DFT results

* C₁₆H₁₈CuN₄O₁₂ in P1̄, #2: r2SCAN+rVV10 elastic tensor component C44 8.1 GPa, elastic tensor component C55 43.5 GPa, elastic tensor component C66 11.6 GPa, elastic tensor component C14 -1.8 GPa, elastic tensor component C15 21.9 GPa, elastic tensor component C16 -15.2 GPa
* Ba4Au3 in C2/m: DFT-r2SCAN elastic tensor component C46 1.3 GPa
* La₂ZnSn in Fm3̄m, #225: DFT-r2SCAN elastic tensor component C11 70.5 GPa, elastic tensor component C12 45.8 GPa, elastic tensor component C44 34.5 GPa
* IrSe₂F in C2/m, #12: DFT-r2SCAN elastic tensor component C11 146 GPa, elastic tensor component C12 39.7 GPa, elastic tensor component C13 59.2 GPa, elastic tensor component C22 133 GPa, elastic tensor component C23 48.2 GPa, elastic tensor component C33 138 GPa
* La₈Co₃Rh in Cm, #8: DFT-r2SCAN elastic tensor component C46 0.3 GPa
* LaMgNiIn₃ in Pmma, #51: DFT-r2SCAN elastic tensor component C11 106 GPa, elastic tensor component C12 57.7 GPa, elastic tensor component C13 41.3 GPa, elastic tensor component C22 118 GPa, elastic tensor component C23 41.7 GPa, elastic tensor component C33 118 GPa
* MgUB₂O₇ in Pbcm, #57: DFT-r2SCAN elastic tensor component C44 8.5 GPa, elastic tensor component C55 14.1 GPa, elastic tensor component C66 80.0 GPa
* CuMnO₃ in P1̄, #2: r2SCAN+U elastic tensor component C24 20.0 GPa, elastic tensor component C25 -7.0 GPa, elastic tensor component C26 3.9 GPa, elastic tensor component C34 46.6 GPa, elastic tensor component C35 -25.5 GPa, elastic tensor component C36 10.2 GPa
* ZrCr₆Ge₆ in Amm2, #38: DFT-r2SCAN elastic tensor component C11 274 GPa, elastic tensor component C12 34.2 GPa, elastic tensor component C13 40.6 GPa, elastic tensor component C22 169 GPa, elastic tensor component C23 18.0 GPa, elastic tensor component C33 182 GPa
* Al(OH)₂I·2H₂O in C2/c, #15: r2SCAN+rVV10 elastic tensor component C11 57.6 GPa, elastic tensor component C12 11.8 GPa, elastic tensor component C13 26.2 GPa, elastic tensor component C22 22.9 GPa, elastic tensor component C23 17.3 GPa, elastic tensor component C33 52.1 GPa
* SrCu3 in R-3m: DFT-r2SCAN elastic tensor component C11 141 GPa, elastic tensor component C12 57.4 GPa, elastic tensor component C13 20.1 GPa, elastic tensor component C33 100 GPa, elastic tensor component C44 14.4 GPa, elastic tensor component C14 6.8 GPa
* Ba8Al10O5(BO3)12 in P-1: DFT-r2SCAN elastic tensor component C11 150 GPa, elastic tensor component C12 46.5 GPa, elastic tensor component C13 45.1 GPa, elastic tensor component C22 131 GPa, elastic tensor component C23 49.3 GPa, elastic tensor component C33 110 GPa
* BaHfGeO₅ in C2/c, #15: DFT-r2SCAN (remark: elastically unstable) elastic tensor component C46 28.3 GPa
* Ba₃IrO₆ in C2/m, #12: DFT-r2SCAN (remark: elastically unstable) elastic tensor component C11 160 GPa, elastic tensor component C12 56.4 GPa, elastic tensor component C13 81.4 GPa, elastic tensor component C22 145 GPa, elastic tensor component C23 89.8 GPa, elastic tensor component C33 131 GPa
* Sc2Ir2Al in Immm: DFT-r2SCAN elastic tensor component C11 243 GPa, elastic tensor component C12 120 GPa, elastic tensor component C13 118 GPa, elastic tensor component C22 338 GPa, elastic tensor component C23 74.8 GPa, elastic tensor component C33 206 GPa
* Co5Ir in C2/m: DFT-r2SCAN elastic tensor component C44 159 GPa, elastic tensor component C55 113 GPa, elastic tensor component C66 159 GPa, elastic tensor component C15 -61.7 GPa, elastic tensor component C25 -6.9 GPa, elastic tensor component C35 67.2 GPa